DFT results

[LDA] SnCdSTe in R3m, rhombohedral: ΔHf = -0.4 eV/atom